Relaxed structures from a DFT study of these cases:
- a 2-atom Fe cluster on monolayer 1T-HfS2
- a single Fe adatom on monolayer 1T-HfS2
- a 3-atom Fe cluster on monolayer 1T-HfS2
- a 4-atom Fe cluster on monolayer 1T-HfS2
- a 5-atom Fe cluster on monolayer 1T-HfS2
- a 6-atom Fe cluster on monolayer 1T-HfS2

They can include metastable forms and reference structures, such as a clean host or a free molecule. Learned potentials proposed many of the starting structures, and made any amorphous part.

A slab (Fe5Hf16S32, net moment 12 μB), relaxed in PBEsol:
53
Lattice="14.3895 0 0 7.1948 12.4617 0 0 0 21.1873" pbc="T T F"
S 7.189 2.011 1.841
S 5.336 5.22 1.84
S 9.066 5.234 1.807
S 3.552 2.051 1.949
S 10.848 2.065 1.902
S 7.212 8.362 1.902
S 14.371 2.075 1.997
S 12.606 5.197 1.998
S 16.18 5.199 2.005
S 10.804 8.319 1.998
S 14.384 8.304 2.022
S 17.982 8.317 1.974
S 8.982 11.408 1.997
S 12.592 11.413 2.005
S 16.194 11.415 1.974
S 19.811 11.438 1.965
Hf 8.983 3.143 3.24
Hf 7.213 6.208 3.24
Hf 5.418 3.128 3.259
Hf 7.214 0.022 3.389
Hf 10.803 0.012 3.377
Hf 12.548 3.132 3.436
Hf 16.15 3.105 3.386
Hf 3.627 6.236 3.389
Hf 10.766 6.215 3.405
Hf 8.986 9.301 3.436
Hf 5.411 9.35 3.376
Hf 10.764 12.433 3.386
Hf 14.381 6.233 3.474
Hf 12.589 9.337 3.474
Hf 16.192 9.348 3.455
Hf 21.578 12.458 3.471
S 7.203 4.159 4.631
S 18.014 10.4 4.845
S 12.581 1.033 4.878
S 1.82 1.051 4.879
S 9.063 1.062 4.864
S 10.766 4.11 4.895
S 14.384 4.139 4.882
S 12.557 7.25 4.905
S 5.451 7.318 4.864
S 8.943 7.269 4.895
S 16.222 7.266 4.883
S 7.185 10.378 4.878
S 10.777 10.387 4.882
S 14.404 10.416 4.883
S 5.396 0.955 4.953
S 3.525 4.195 4.953
Fe 8.871 5.122 5.348
Fe 7.266 2.184 5.448
Fe 5.524 5.2 5.448
Fe 5.102 2.946 5.934
Fe 7.03 4.059 6.926

A slab (Fe5Hf16S32, net moment 12 μB), relaxed in rev-vdW-DF2:
53
Lattice="14.5171 0 0 7.2586 12.5722 0 0 0 21.3752" pbc="T T F"
S 9.143 5.279 1.844
S 7.253 2.035 1.889
S 10.931 2.083 1.927
S 5.389 5.263 1.89
S 7.269 8.425 1.927
S 3.601 2.079 1.975
S 14.501 2.09 2.005
S 16.328 5.25 2.027
S 12.717 5.252 2.017
S 10.907 8.387 2.017
S 14.51 8.377 2.049
S 18.14 8.384 2.005
S 9.06 11.513 2.005
S 12.71 11.515 2.027
S 16.331 11.518 2.005
S 19.98 11.535 1.985
Hf 5.471 3.159 3.319
Hf 9.064 3.174 3.287
Hf 7.281 6.262 3.287
Hf 7.274 0.024 3.436
Hf 10.897 0.01 3.402
Hf 16.293 3.131 3.398
Hf 12.666 3.16 3.44
Hf 3.658 6.288 3.437
Hf 10.86 6.27 3.443
Hf 5.457 9.432 3.402
Hf 9.07 9.389 3.44
Hf 10.858 12.544 3.398
Hf 14.509 6.286 3.503
Hf 12.699 9.422 3.504
Hf 16.334 9.43 3.486
Hf 21.766 12.567 3.495
S 7.28 4.203 4.703
S 12.694 1.047 4.898
S 1.833 1.058 4.898
S 9.142 1.067 4.906
S 10.883 4.141 4.93
S 14.511 4.168 4.904
S 12.673 7.316 4.939
S 16.36 7.333 4.925
S 5.495 7.384 4.906
S 9.028 7.355 4.93
S 7.254 10.47 4.898
S 10.865 10.483 4.904
S 14.531 10.502 4.925
S 18.171 10.491 4.878
S 5.428 0.954 4.987
S 3.541 4.224 4.987
Fe 8.978 5.184 5.394
Fe 7.32 2.201 5.533
Fe 5.566 5.239 5.534
Fe 5.142 2.969 6.012
Fe 7.034 4.061 7.053

A slab (Fe5Hf16S32, net moment 11.7 μB), relaxed in PBEsol:
53
Lattice="14.3895 0 0 7.1948 12.4617 0 0 0 21.1873" pbc="T T F"
S 14.566 1.913 1.668
S 16.301 5.188 1.768
S 3.734 2.007 1.86
S 5.44 5.175 1.943
S 14.378 8.445 1.875
S 9.037 11.409 1.928
S 10.717 2.077 2.004
S 7.177 8.303 1.98
S 10.764 8.343 1.992
S 17.963 8.325 1.962
S 12.634 11.433 1.994
S 19.761 11.412 1.962
S 16.172 11.454 1.992
S 7.261 2.083 2.06
S 8.97 5.16 2.054
S 12.463 5.152 2.145
Hf 12.795 2.847 3.115
Hf 14.482 6.29 3.053
Hf 1.872 3.021 3.187
Hf 3.625 6.193 3.325
Hf 7.237 12.445 3.348
Hf 3.607 0.007 3.401
Hf 5.412 3.097 3.42
Hf 8.956 9.396 3.421
Hf 12.569 9.377 3.438
Hf 16.188 9.376 3.408
Hf 19.77 9.355 3.407
Hf 17.973 12.449 3.414
Hf 7.186 0.003 3.495
Hf 7.145 6.249 3.458
Hf 10.611 6.352 3.47
Hf 8.999 3.124 3.576
S 14.622 4.166 4.597
Fe 12.536 4.993 4.585
S 1.853 1.03 4.848
S 3.547 4.135 4.77
S 16.165 7.229 4.826
S 12.597 0.918 4.93
S 5.383 1.049 4.9
S 7.122 4.176 4.922
S 5.333 7.267 4.856
S 12.619 7.307 4.889
S 8.883 7.364 4.937
S 7.17 10.419 4.863
S 10.775 10.398 4.871
S 14.395 10.355 4.899
S 17.975 10.364 4.873
S 9.021 1.008 4.957
Fe 14.384 2.15 5.278
S 10.406 4.436 5.279
Fe 11.951 2.912 5.6
Fe 14.355 6.084 5.638
Fe 13.692 3.962 6.688

A slab (Fe5Hf16S32, net moment 12 μB), relaxed in rev-vdW-DF2:
53
Lattice="14.5171 0 0 7.2586 12.5722 0 0 0 21.3752" pbc="T T F"
S 14.674 1.944 1.724
S 16.437 5.237 1.801
S 3.752 2.031 1.876
S 14.504 8.507 1.908
S 10.837 2.106 2.049
S 5.487 5.229 1.959
S 7.241 8.38 2.006
S 10.859 8.403 2.025
S 18.128 8.402 1.988
S 9.1 11.51 1.959
S 12.74 11.525 2.006
S 19.944 11.521 1.995
S 16.323 11.551 2.008
S 7.315 2.096 2.058
S 9.054 5.218 2.071
S 12.592 5.198 2.174
Hf 14.611 6.342 3.106
Hf 12.91 2.888 3.207
Hf 1.878 3.048 3.227
Hf 3.637 0.001 3.409
Hf 5.451 3.124 3.428
Hf 3.658 6.247 3.35
Hf 19.949 9.443 3.44
Hf 9.037 9.478 3.45
Hf 16.331 9.457 3.433
Hf 7.294 12.566 3.408
Hf 18.128 12.557 3.439
Hf 7.245 0.002 3.508
Hf 7.212 6.304 3.487
Hf 10.72 6.389 3.514
Hf 12.679 9.452 3.465
Hf 9.059 3.149 3.573
S 14.781 4.216 4.656
Fe 12.657 5.04 4.674
S 3.596 4.172 4.8
S 1.886 1.037 4.889
S 5.432 1.058 4.913
S 7.181 4.206 4.938
S 5.386 7.332 4.887
S 16.328 7.305 4.866
S 12.711 7.393 4.949
S 7.238 10.504 4.906
S 10.873 10.496 4.898
S 14.523 10.454 4.922
S 18.132 10.46 4.905
S 12.699 0.922 4.983
S 9.087 1.02 4.969
S 8.967 7.422 4.968
S 10.496 4.428 5.289
Fe 14.524 2.172 5.373
Fe 12.11 2.955 5.736
Fe 14.482 6.164 5.714
Fe 13.879 4.008 6.814

A slab (Fe6Hf16S32, net moment 14 μB), relaxed in r2SCAN+rVV10:
54
Lattice="14.534 0 0 7.267 12.5868 0 0 0 21.4" pbc="T T F"
S 9.086 5.274 1.937
S 9.066 11.524 1.943
S 19.992 11.513 1.94
S 3.664 2.119 2.005
S 7.258 2.104 1.981
S 10.908 2.134 1.952
S 14.554 2.107 1.968
S 5.453 5.239 2.034
S 12.712 5.27 2.014
S 16.354 5.255 2.025
S 7.256 8.371 1.991
S 10.892 8.378 1.989
S 14.538 8.391 2.03
S 18.148 8.388 2.027
S 12.755 11.543 2.016
S 16.321 11.504 1.962
Hf 10.861 12.56 3.328
Hf 18.145 12.564 3.32
Hf 14.505 0 3.411
Hf 12.746 3.139 3.351
Hf 1.838 3.152 3.449
Hf 9.065 3.189 3.363
Hf 7.278 6.276 3.448
Hf 5.448 9.431 3.405
Hf 9.061 9.433 3.403
Hf 12.678 9.42 3.386
Hf 7.311 0.04 3.483
Hf 5.494 3.146 3.456
Hf 3.641 6.29 3.467
Hf 10.868 6.277 3.462
Hf 14.533 6.294 3.473
Hf 16.343 9.462 3.471
S 1.805 1.023 4.832
S 12.696 1.044 4.813
S 7.261 10.504 4.847
S 10.884 10.507 4.836
S 9.24 1.084 4.865
S 3.634 4.188 4.9
S 14.533 4.173 4.867
S 5.47 7.348 4.887
S 16.354 7.342 4.908
S 9.084 7.449 4.933
S 12.694 7.35 4.885
S 18.234 10.474 4.922
S 5.287 1.031 4.973
S 7.227 4.223 5.029
S 11.018 4.197 4.982
S 14.494 10.361 5.012
Fe 9.078 5.323 5.466
Fe 16.392 11.59 5.556
Fe 7.159 2.073 5.652
Fe 9.342 3.008 6.018
Fe 14.092 12.322 6.067
Fe 8.514 0.903 7.244

A slab (Fe6Hf16S32, net moment 18 μB), relaxed in r2SCAN+rVV10:
54
Lattice="14.534 0 0 7.267 12.5868 0 0 0 21.4" pbc="T T F"
S 5.45 5.244 1.906
S 3.617 2.069 1.974
S 7.285 2.068 1.971
S 10.91 2.093 2.014
S 14.525 2.092 2.018
S 9.119 5.245 1.97
S 16.318 5.245 1.975
S 12.717 5.254 2.016
S 7.285 8.421 1.97
S 10.921 8.403 2
S 14.513 8.407 1.996
S 18.151 8.421 1.971
S 9.092 11.532 2.016
S 12.72 11.511 1.996
S 16.344 11.534 2.018
S 19.985 11.549 2.014
Hf 5.451 3.152 3.342
Hf 3.638 6.291 3.343
Hf 7.263 6.291 3.341
Hf 1.816 3.146 3.429
Hf 9.085 3.146 3.426
Hf 10.9 6.325 3.425
Hf 14.531 6.327 3.422
Hf 5.45 9.441 3.426
Hf 9.111 9.425 3.426
Hf 16.322 9.423 3.423
Hf 10.928 12.568 3.422
Hf 14.505 12.571 3.423
Hf 12.716 3.159 3.454
Hf 7.277 12.579 3.454
Hf 18.157 12.58 3.453
Hf 12.716 9.439 3.555
S 3.656 4.208 4.808
S 7.246 4.21 4.809
S 5.452 7.318 4.809
S 12.718 1.049 4.887
S 1.84 1.052 4.88
S 9.064 1.054 4.88
S 5.45 1.176 4.906
S 10.885 4.209 4.884
S 14.548 4.214 4.88
S 8.972 7.278 4.908
S 16.46 7.279 4.906
S 7.271 10.469 4.884
S 18.162 10.469 4.88
S 12.715 7.279 5.022
S 10.845 10.519 5.022
S 14.587 10.52 5.023
Fe 10.789 8.326 5.579
Fe 14.643 8.324 5.579
Fe 12.713 11.667 5.58
Fe 12.724 8.122 7.269
Fe 11.576 10.101 7.269
Fe 13.857 10.103 7.267

A slab (Fe6Hf16S32, net moment 15.5 μB), relaxed in r2SCAN+rVV10:
54
Lattice="14.534 0 0 7.267 12.5868 0 0 0 21.4" pbc="T T F"
S 7.273 2.046 1.923
S 5.408 5.276 1.921
S 9.121 5.266 1.934
S 3.619 2.089 1.951
S 10.913 2.074 1.999
S 14.548 2.076 1.981
S 12.713 5.243 2.006
S 16.349 5.247 2.002
S 7.252 8.415 1.999
S 10.896 8.389 2.006
S 14.537 8.394 2.025
S 18.163 8.392 2.038
S 12.719 11.535 2.002
S 16.348 11.534 2.038
S 19.983 11.537 2.01
S 9.072 11.56 1.981
Hf 5.472 3.16 3.339
Hf 9.061 3.154 3.344
Hf 7.261 6.27 3.344
Hf 3.633 0.016 3.407
Hf 7.249 0.01 3.433
Hf 1.831 3.139 3.406
Hf 12.767 3.124 3.381
Hf 3.633 6.274 3.432
Hf 10.894 6.29 3.418
Hf 9.088 9.494 3.382
Hf 19.978 9.465 3.433
Hf 18.186 12.569 3.433
Hf 0.009 0.005 3.492
Hf 14.533 6.294 3.458
Hf 12.717 9.439 3.459
Hf 16.339 9.433 3.481
S 7.274 4.201 4.749
S 5.386 1.042 4.917
S 1.824 1.053 4.886
S 12.71 1.062 4.89
S 3.594 4.143 4.917
S 14.542 4.176 4.859
S 12.71 7.337 4.89
S 16.351 7.322 4.903
S 7.276 10.476 4.891
S 10.888 10.506 4.859
S 14.516 10.498 4.904
S 18.173 10.491 4.896
S 9.083 0.931 5.008
S 11.03 4.197 4.973
S 5.348 7.4 5.007
S 9.149 7.452 4.972
Fe 5.52 5.098 5.55
Fe 7.177 2.232 5.55
Fe 9.13 5.269 5.607
Fe 9.391 2.943 6.005
Fe 7.242 6.657 6.005
Fe 7.545 4.351 7.115

A slab (Fe6Hf16S32, net moment 14 μB), relaxed in r2SCAN+rVV10:
54
Lattice="14.534 0 0 7.267 12.5868 0 0 0 21.4" pbc="T T F"
S 3.679 2.135 1.91
S 14.5 2.117 1.891
S 9.075 11.481 1.91
S 12.733 11.531 1.94
S 7.274 2.109 2.012
S 10.904 2.091 2.01
S 9.077 5.248 2.038
S 12.723 5.245 2.008
S 16.374 5.28 1.99
S 10.894 8.381 2.01
S 14.551 8.417 1.985
S 18.179 8.383 2.046
S 16.337 11.514 1.99
S 19.965 11.501 1.992
S 5.459 5.245 2.053
S 7.271 8.385 2.052
Hf 0.013 0.016 3.337
Hf 3.599 0.02 3.318
Hf 1.808 3.128 3.334
Hf 7.237 0.008 3.41
Hf 12.739 3.131 3.396
Hf 14.531 6.346 3.37
Hf 5.452 9.423 3.447
Hf 9.1 9.473 3.45
Hf 12.697 9.463 3.404
Hf 18.125 12.562 3.377
Hf 5.431 3.115 3.452
Hf 9.077 3.147 3.47
Hf 3.648 6.294 3.454
Hf 7.278 6.284 3.5
Hf 10.896 6.298 3.47
Hf 16.339 9.448 3.497
S 1.807 1.056 4.72
S 5.481 0.982 4.911
S 9.075 1.024 4.861
S 7.268 4.171 4.916
S 10.921 4.184 4.876
S 5.449 7.343 4.915
S 16.335 7.332 4.89
S 9.106 7.355 4.915
S 12.736 7.363 4.858
S 10.975 10.494 4.909
S 14.53 10.49 4.877
S 18.169 10.505 4.891
S 12.603 1.04 4.952
S 3.711 4.238 5.008
S 14.484 4.302 4.952
S 7.269 10.403 5.007
Fe 3.568 1.941 5.548
Fe 14.514 2.113 5.465
Fe 9.19 11.674 5.55
Fe 16.348 3.473 6.031
Fe 21.528 12.431 6.031
Fe 1.695 1.111 7.079

A slab (Fe6Hf16S32, net moment 16 μB), relaxed in r2SCAN+rVV10:
54
Lattice="14.534 0 0 7.267 12.5868 0 0 0 21.4" pbc="T T F"
S 5.525 5.364 1.64
S 16.271 5.398 1.689
S 7.47 1.966 1.84
S 9.157 5.182 1.933
S 7.297 8.437 1.888
S 18.146 8.387 1.902
S 10.937 2.045 2.024
S 14.451 1.966 2.011
S 12.724 5.178 2.009
S 10.909 8.375 1.993
S 14.506 8.392 1.961
S 9.064 11.547 2.038
S 12.661 11.531 2.044
S 16.354 11.514 1.999
S 19.962 11.51 2.018
S 3.587 2.054 2.082
Hf 5.662 3.276 2.889
Hf 16.223 3.385 3.054
Hf 3.644 6.145 3.237
Hf 7.327 6.332 3.21
Hf 5.408 9.366 3.344
Hf 9.136 3.099 3.414
Hf 10.94 6.276 3.414
Hf 14.568 6.307 3.377
Hf 9.091 9.434 3.433
Hf 12.718 9.432 3.44
Hf 16.363 9.39 3.366
Hf 14.507 12.551 3.417
Hf 3.586 -0.001 3.545
Hf 12.716 3.09 3.463
Hf 7.23 12.485 3.504
Hf 18.149 12.522 3.494
Fe 3.779 2.992 4.508
S 7.154 4.221 4.722
S 5.466 7.225 4.726
S 5.504 1.204 4.804
S 9.044 7.277 4.796
S 16.406 7.296 4.797
S 9.062 1.043 4.879
S 12.684 1.014 4.926
S 10.888 4.179 4.877
S 14.601 4.193 4.924
S 12.75 7.3 4.858
S 7.205 10.332 4.862
S 10.907 10.413 4.917
S 18.166 10.401 4.859
S 14.552 10.467 4.855
S 1.648 0.54 5.261
Fe 4.895 4.94 5.405
Fe 16.86 5.078 5.416
Fe 1.696 2.759 5.694
Fe 3.615 1.227 6.046
Fe 3.65 3.453 7.084
S 3.625 5.633 7.244

A slab (Fe6Hf16S32, net moment 10 μB), relaxed in PBEsol:
54
Lattice="14.3895 0 0 7.1948 12.4617 0 0 0 21.1873" pbc="T T F"
S 8.988 5.239 1.832
S 7.158 2.077 1.939
S 10.816 2.124 1.893
S 14.409 2.103 1.926
S 7.187 8.288 1.936
S 10.785 8.303 1.949
S 8.99 11.406 1.894
S 16.14 11.396 1.893
S 19.833 11.375 1.869
S 3.622 2.106 1.973
S 5.395 5.176 2.006
S 12.582 5.213 1.994
S 16.182 5.208 1.999
S 14.385 8.31 2
S 17.958 8.306 1.987
S 12.641 11.437 2.007
Hf 17.978 12.412 3.218
Hf 12.628 3.093 3.343
Hf 8.966 3.178 3.253
Hf 10.741 12.435 3.311
Hf 1.82 3.122 3.429
Hf 5.419 3.112 3.445
Hf 3.603 6.232 3.438
Hf 7.217 6.225 3.397
Hf 10.732 6.215 3.409
Hf 5.406 9.333 3.365
Hf 8.978 9.335 3.383
Hf 12.547 9.331 3.374
Hf 16.168 9.369 3.43
Hf 21.561 12.457 3.361
Hf 7.247 0.048 3.469
Hf 14.373 6.23 3.459
S 1.781 1.012 4.814
S 12.585 1.021 4.767
S 9.295 1.061 4.801
S 7.179 10.404 4.819
S 10.767 10.4 4.825
S 14.378 4.13 4.864
S 3.593 4.154 4.893
S 5.426 7.274 4.857
S 12.544 7.268 4.864
S 16.19 7.283 4.885
S 8.985 7.378 4.896
S 18.045 10.379 4.878
S 5.215 1.006 4.965
S 10.84 4.126 4.995
S 7.198 4.175 5.041
S 14.349 10.276 4.996
Fe 8.995 5.284 5.313
Fe 16.215 11.496 5.455
Fe 6.992 2.097 5.602
Fe 9.099 2.921 5.8
Fe 13.973 12.222 6.008
Fe 8.456 0.88 7.029

A slab (Fe6Hf16S32, net moment 10 μB), relaxed in rev-vdW-DF2:
54
Lattice="14.5171 0 0 7.2586 12.5722 0 0 0 21.3752" pbc="T T F"
S 10.908 2.146 1.907
S 14.542 2.12 1.944
S 9.067 5.284 1.867
S 9.079 11.507 1.92
S 16.278 11.496 1.931
S 20.018 11.475 1.883
S 3.651 2.122 1.997
S 7.224 2.091 1.977
S 5.441 5.222 2.032
S 12.692 5.262 2.021
S 16.323 5.254 2.027
S 7.254 8.36 1.961
S 10.879 8.372 1.975
S 14.514 8.383 2.031
S 18.112 8.383 2.016
S 12.76 11.541 2.043
Hf 18.149 12.526 3.221
Hf 9.042 3.203 3.299
Hf 10.846 12.549 3.341
Hf 12.742 3.118 3.356
Hf 7.28 6.281 3.425
Hf 10.825 6.266 3.448
Hf 5.454 9.412 3.386
Hf 9.061 9.424 3.411
Hf 12.655 9.412 3.398
Hf 21.759 12.568 3.387
Hf 7.315 0.057 3.532
Hf 5.466 3.131 3.473
Hf 1.834 3.152 3.461
Hf 3.634 6.285 3.468
Hf 14.499 6.287 3.497
Hf 16.31 9.456 3.473
S 1.794 1.022 4.846
S 12.704 1.028 4.791
S 9.399 1.069 4.816
S 7.242 10.496 4.847
S 3.623 4.192 4.927
S 14.501 4.162 4.895
S 5.471 7.342 4.889
S 12.654 7.333 4.903
S 16.333 7.345 4.924
S 9.062 7.447 4.938
S 10.863 10.49 4.86
S 18.209 10.477 4.906
S 5.252 1.022 5.005
S 10.945 4.155 5.023
S 14.464 10.36 5.041
S 7.231 4.221 5.072
Fe 9.07 5.322 5.364
Fe 16.352 11.604 5.526
Fe 7.038 2.13 5.699
Fe 9.169 2.932 5.87
Fe 14.1 12.335 6.083
Fe 8.517 0.895 7.131

A slab (Fe6Hf16S32, net moment 14 μB), relaxed in PBEsol:
54
Lattice="14.3895 0 0 7.1948 12.4617 0 0 0 21.1873" pbc="T T F"
S 7.206 2.011 1.842
S 5.344 5.235 1.842
S 9.025 5.211 1.825
S 10.82 2.028 1.942
S 3.572 2.063 1.88
S 7.166 8.357 1.942
S 14.398 2.044 1.952
S 12.598 5.183 1.965
S 16.191 5.204 1.975
S 10.788 8.319 1.965
S 14.404 8.316 2.008
S 17.981 8.311 2.03
S 8.969 11.447 1.952
S 12.602 11.42 1.974
S 16.188 11.417 2.03
S 19.774 11.417 2.017
Hf 5.427 3.133 3.249
Hf 8.983 3.124 3.279
Hf 7.197 6.218 3.279
Hf 10.769 6.217 3.34
Hf 3.607 0.02 3.365
Hf 7.181 0.045 3.417
Hf 1.821 3.114 3.366
Hf 12.625 3.096 3.356
Hf 3.629 6.197 3.417
Hf 14.394 6.23 3.444
Hf 8.993 9.386 3.356
Hf 12.593 9.351 3.444
Hf 19.775 9.35 3.434
Hf 17.985 12.451 3.435
Hf 0.007 0.004 3.474
Hf 16.175 9.339 3.493
S 7.208 4.162 4.663
S 14.402 4.126 4.837
S 12.563 7.253 4.848
S 10.774 10.409 4.837
S 1.81 1.045 4.856
S 5.317 1.056 4.872
S 12.587 1.058 4.88
S 3.573 4.077 4.872
S 10.894 4.138 4.914
S 16.197 7.235 4.896
S 9.03 7.366 4.914
S 7.21 10.371 4.88
S 14.364 10.41 4.896
S 17.992 10.388 4.907
S 8.985 0.984 4.991
S 5.344 7.289 4.991
Fe 9.033 5.215 5.363
Fe 7.086 2.215 5.455
Fe 5.461 5.03 5.455
Fe 9.235 2.992 5.974
Fe 7.208 6.501 5.974
Fe 7.323 4.228 6.939

A slab (Fe6Hf16S32, net moment 14 μB), relaxed in rev-vdW-DF2:
54
Lattice="14.5171 0 0 7.2586 12.5722 0 0 0 21.3752" pbc="T T F"
S 7.269 2.032 1.879
S 3.606 2.082 1.908
S 5.394 5.279 1.878
S 9.101 5.254 1.866
S 10.912 2.053 1.97
S 14.525 2.064 1.975
S 12.708 5.231 1.992
S 16.334 5.252 1.999
S 7.234 8.424 1.971
S 10.883 8.391 1.992
S 14.53 8.389 2.033
S 9.05 11.548 1.976
S 12.715 11.519 1.999
S 19.956 11.521 2.031
S 18.137 8.385 2.051
S 16.328 11.514 2.051
Hf 9.063 3.148 3.323
Hf 5.472 3.159 3.289
Hf 7.258 6.274 3.323
Hf 3.64 0.018 3.391
Hf 7.245 0.041 3.448
Hf 1.835 3.143 3.39
Hf 12.739 3.126 3.383
Hf 3.66 6.255 3.447
Hf 10.858 6.269 3.379
Hf 9.076 9.47 3.383
Hf 18.148 12.558 3.449
Hf 0.01 0.006 3.506
Hf 14.519 6.287 3.475
Hf 12.704 9.43 3.476
Hf 16.318 9.421 3.523
Hf 19.95 9.438 3.451
S 7.268 4.195 4.696
S 1.827 1.055 4.887
S 5.365 1.057 4.911
S 12.697 1.064 4.907
S 3.597 4.119 4.909
S 10.998 4.176 4.949
S 14.53 4.163 4.87
S 12.678 7.319 4.888
S 16.339 7.301 4.93
S 9.116 7.438 4.95
S 7.271 10.465 4.909
S 10.871 10.502 4.872
S 14.492 10.499 4.931
S 18.155 10.482 4.932
S 9.075 0.976 5.021
S 5.383 7.371 5.021
Fe 9.103 5.255 5.425
Fe 7.15 2.238 5.528
Fe 5.513 5.072 5.528
Fe 9.321 3.008 6.038
Fe 7.266 6.568 6.039
Fe 7.386 4.264 7.022
